At the G0W0@ωB97X-D3(BJ)//ωB97X-D3(BJ) level, gaseous Ru(C2H4)(CO)4 (name: tetracarbonyl(ethylene)ruthenium) (remark: not checked against measurements) shows a BE of occupied level 7 (levels counted from the highest, degeneracies grouped) of 14.6 eV, a BE of occupied level 8 (levels counted from the highest, degeneracies grouped) of 15.5 eV, a BE of occupied level 9 (levels counted from the highest, degeneracies grouped) of 15.7 eV, a BE of occupied level 10 (levels counted from the highest, degeneracies grouped) of 15.8 eV, a BE of occupied level 11 (levels counted from the highest, degeneracies grouped) of 16.0 eV and a BE of occupied level 12 (levels counted from the highest, degeneracies grouped) of 16.4 eV. At the HSE06 level, the complex formed by N on the O site and W on the Hf site in HfZrO4 (HZO) [Pc, no. 7] (atomically ordered alloy, global-minimum geometry for each charge state q) (remark: the supercell may bias an open shell's anisotropy; it may have changed its form; not checked against measurements) shows a (+1/0) charge transition level above the VBM at +2% biaxial strain in the (001) plane of 3.660 eV.